| Crystal | Space group | System | Functional | Remark | Result |
|---|---|---|---|---|---|
| amorphous In-Ga oxide (In:Ga = 1:5) | - | Ga atom (bonded to 4 O; 3.15 Å from the defect) at interstitial H (charge -1; as H on metal; nearest metals Ga at 1.5 Å, In at 2.5 Å, Ga at 2.8 Å, Ga at 2.9 Å and Ga at 3.2 Å) | r2SCAN meta-GGA | such values missed their lab check; a learned potential made the glass; usually not the lowest form at this charge | ⁷¹Ga quadrupolar coupling constant C_Q 20.7 MHz; quadrupole asymmetry parameter η 0.75 |
| ZrCpCl3* + Al(CH3)2* → ZrCpCl2* + Al(CH3)2Cl* on Al-terminated D0_23-ZrAl3(110) | - | - | rev-vdW-DF2 | the barrier may be too low, as DFT didn't follow the whole path | length of the breaking Zr-Cl bond in the transition state 3.45 Å; dTS(Cl-Al), forming bond 3.01 Å; magnitude of the TS imaginary frequency with the slab atoms held fixed 62 cm⁻¹; net Bader charge of the adsorbate at the transition state -1.70 e; ΔE_ZPE‡ for the forward reaction 0.00 eV |
| MgZnSe2 | P-4m2, #115 | Cu atom occupying a Mg lattice site, chemically ordered alloy | r2SCAN+rVV10 with HSE06 band edges | this method missed its lab check | q_max (stable charge states) 1 e; lower end of the stable charge-state range -1 e |
| hydrogen-free a-SiOC containing 9 at.% carbon (Si42C10O64 cell) | - | reaction Si-O + HBr → Si-Br + H-O of one molecule with one Si-O bond, attack on Si bonded to 4 O, cleaving one 1.67 Å bond to O that bridges 2 Si at 133°, site chosen for low product energy | r2SCAN+rVV10 | the glass is a bond-switching model | calculated band gap at Γ of the host cell before the molecule is added 5.06 eV; calculated Eg (supercell, Γ, pre-reaction complex) 4.76 eV; calculated zone-centre energy gap of the cell at the reaction's saddle point 4.15 eV; calculated Eg(Γ) of the product cell 5.12 eV |
| diffusion of the Ir vacancy along the coincidence interface of IrAl(110) with Ta-terminated WC-type TaN(0001) | - | 9:16 coincidence cell, rotation angle 5.9°, TaN strained by -0.4% and -4.2% | RPBE | the same calculation in r2SCAN missed its lab check; an idealized interface | energy of the defect at the boundary minus that of the same defect in bulk IrAl 0.91 eV |
| rocksalt MgO | - | B atom occupying a Mg lattice site adjacent to a Ga atom occupying a Mg lattice site, charge +2, atom: B with 3 O at 1.41 Å and 3 Mg at 2.44 Å, part of the defect | r2SCAN meta-GGA | - | ground-state q_Bader(B) 2.36 e |
| (101)-oriented alpha-cristobalite SiO2 with 4.9 Q3 Si-OH surface sites per nm² | - | band of the rock of CH3 bonded to N (mixed with the antisymmetric deformation of CH3 bonded to N; the highest in wavenumber of 3 such; 3 modes per cell) at the reacting site after the step Zn-O-H* + Hf(NMe2)4 → Zn-O-Hf(NMe2)3* + HNMe2 (earlier: ZnMe2 binds at O-H and loses Me as CH4, then H2O replaces the grafted group's Me with OH, releasing CH4), computational cell 1.6 nm² in area | DFT (PBEsol) | not checked against measurements; the product may have lower forms; rough, from few k-points | in-plane IR intensity per cell (x + y) 85 km/mol |
| Si-I | - | Bi-vacancy complex, charge +1, spin 1, about Cs symmetry, nucleus: Si with 4 Si at 2.36 Å, 5.92 Å from the atom with the most spin, mean of 2 alike | DD-PBE0 on HSE06 geometries | the ground state is unsure | ∫(ρ↑ − ρ↓) dV over the atom's Voronoi cell 0.017 electrons |
| Ta diffusion along the Σ5 (210)[001] symmetric tilt grain boundary in fcc Ir | - | - | DFT (PBEsol) | the same calculation in r2SCAN missed its lab check | Ta–V pair migration energy along [001] (Ir sites) 2.00 eV; Ta–V pair migration energy along [1-20] (Ir sites) 2.06 eV; energy barrier for Ta interstitial or interstitialcy migration along [001] 1.99 eV; energy barrier for Ta interstitial or interstitialcy migration along [1-20] 2.47 eV |
| 2H-AlN | - | Mg atom occupying an Al lattice site adjacent to an Y atom occupying an Al lattice site, charge 0, spin 1/2, about Cs symmetry, nucleus: Al with 4 N at 1.87 to 1.90 Å, 4.52 Å from the atom with the most spin, mean of 2 alike | HSE06 hybrid DFT | the sign means little, as η is near 1 | ²⁷Al nuclear quadrupole coupling constant (NQCC) -2.22 MHz; η 0.95 |
| interstitial O near the SiO2/Al0.25Ga0.75N interfaces on both polar faces | - | 0.5 Å into the amorphous SiO2 from interface 2, the N face, (000-1), of Al0.25Ga0.75N against SiO2, bonded to 1 Ga + 1 Si at charge +2, bonded to 1 Ga + 1 Si at charge -2 | TASK | one site in one model; includes a wider rearrangement of the stack; the defect moves or rebonds away from this site; an unsure charge correction; its depth differs with its charge; the same calculation in HSE06 missed its lab check | effective Hubbard correlation energy U of the defect at charge -1 -2.40 eV |
| Cu | Fm-3m, #225 | decohesion at a (100) layer of interstitial boron atoms, 3.92 B atoms/nm² (1 per 4 primitive surface cells), charge-neutral supercell, cleaved between atomic layers 1.79 Å apart | r2SCAN meta-GGA | - | unrelaxed separation energy at an opening displacement of 2.2 Å 2.847 J/m2; unrelaxed W_sep at large separation 3.106 J/m2 |
| atomic O adlayer on the Al-terminated RuAl(100) surface | - | 5.6 × 10¹⁴ O atoms/cm² | RPBE on rescaled rev-vdW-DF2 geometries | the same calculation in rev-vdW-DF2 missed its lab check on pure metals | average adsorption energy per O atom relative to H2O(g) − H2(g), negative if exothermic -0.75 eV |
| an N dangling bond (backed by two Al and one Ga) near the interface of Si3N4 on the polar faces of Al0.25Ga0.75N | - | 0.8 Å into the Al0.25Ga0.75N from interface 2, the N face, (000-1), of Al0.25Ga0.75N against Si3N4, total charge 0, reaction: N-H → bare N + H on a nearby anion | RPBE + transition-state theory with a kT/h prefactor | one path at one site in one model; not checked against measurements | log10(kf/s⁻¹) with zero-point energy correction at 125 °C 6.8; log10(kf/s⁻¹) with zero-point energy correction at 400 °C 9.5; log10(k_reverse [s⁻¹]) at 125 °C, incl. ZPE 7.8; log10(k_reverse [s⁻¹]) at 400 °C, incl. ZPE 10.1 |
| InAl3As4 | P-43m, #215 | Hf atom occupying an Al lattice site, chemically ordered alloy | r2SCAN meta-GGA | - | number of unpaired spins in charge state +1 0.0; number of unpaired spins in charge state 0 1 |
| gaseous GaMe2(OAc) | - | name: (acetato)dimethylgallium | binary-encounter-Bethe (BEB) theory on Hartree-Fock orbitals with an ωB97M-V threshold | this method missed its lab check | maximum of the total ionization cross section σ_ion(E) for electron collisions 15.2 Å² |
| Mg on Hf's site in a stack of monoclinic HfO2(010) between Mo(110) electrodes | - | 2.8 Å from the electrode's outer plane at interface 1, at a site bonded to 1 Mo + 5 O, 9.4×10¹³ per cm² | HSE06 hybrid DFT | one site in one model; includes another atom's leaving its site; a hybrid's energy for a metal is a doubtful reference; not checked against measurements | E^f at the electrode EF against elemental hcp Mg and hcp Hf 1.17 eV |
| baddeleyite (ZrO2) | - | Co atom occupying a Zr lattice site, charge state -1, total spin 2, approximate point group C1 | r2SCAN on HSE06 geometries | - | N↑ − N↓ summed over all Co atoms 3.07 electrons; N↑ − N↓ summed over all O atoms 0.90 electrons; N↑ − N↓ summed over all Zr atoms 0.03 electrons |
| product complex of the gas-phase protolysis Hf(N(CH3)2)3Cp + CH3OH → Hf(N(CH3)2)2(CH3O)Cp + HN(CH3)2 | - | singlet state | ωB97M-V//ωB97X-D3(BJ) | not checked against measurements | enthalpy relative to the separated reactants at 298 K -112.4 kJ/mol |
| RuAl(001)/PbTiO3(001)/RuAl(001) capacitor (P4mm film, Ru-terminated electrodes) under short-circuit boundary conditions | - | 16 cation planes thick, ending in TiO2 below and PbO above, CsCl-type RuAl strained to fit the film, abrupt single-domain model, polarized toward the top interface, planes counted from the interface that the polarization points away from | r2SCAN+rVV10 | not checked against measurements; the electrode is strained by up to 8.0% | layer-projected DOS at the Fermi energy, cation layer 7 1.9e-06 per eV per cation; layer-projected DOS at the Fermi energy, cation layer 8 2.7e-07 per eV per cation; layer-projected DOS at the Fermi energy, cation layer 9 4.1e-06 per eV per cation; layer-projected DOS at the Fermi energy, cation layer 10 6e-06 per eV per cation; layer-projected DOS at the Fermi energy, cation layer 11 8.2e-05 per eV per cation; layer-projected DOS at the Fermi energy, cation layer 12 0.00016 per eV per cation |
| In adatom on Pd(100) | - | - | DFT (PBEsol) | - | exchange-reaction energy with a surface atom 0.082 eV |
| monoclinic HfO2 | - | Ni at an interstitial site, net spin moment: 0 μB for charge 0, 1 μB for charge -1 | r2SCAN meta-GGA | one charge is never the lowest (negative U); one charge would lose its carrier to a band; from an extrapolated curve; such values missed their lab check | ΔE_rel at q = -1, initial geometry q = 0 0.70 eV; Huang–Rhys factor for lattice relaxation after the charge-state change 0 → -1, evaluated in charge state -1 20 |
| h-BN | P6_3/mmc, #194 | O atom occupying a N lattice site adjacent to an O atom occupying a N lattice site, at the measured lattice, charge 0, atom: B with 1 O at 1.36 Å, 1 N at 1.51 Å and 1 B at 1.70 Å, 1.4 Å from the defect | PBEsol ΔSCF on r2SCAN geometries | such values missed their lab check, which had only other elements | ΔEB(B 1s) relative to the perfect crystal 0.22 eV |
| bare GaN(10-10) | - | F atom (bonded to B; one of 2 alike) of intact adsorbed BF3, coverage 1.01 per nm² | r2SCAN ΔSCF on r2SCAN+rVV10 geometries | not checked against measurements; partly dissociated, with a bond stretched by over 18% | F 1s binding energy minus that of F bonded to B in gaseous BF3 -4.33 eV; initial-state component of the F 1s binding energy shift with respect to F bound to B in gaseous BF3 -2.30 eV; F 1s core-level shift minus its initial-state part, relative to F bonded to B in gas-phase BF3 -2.03 eV |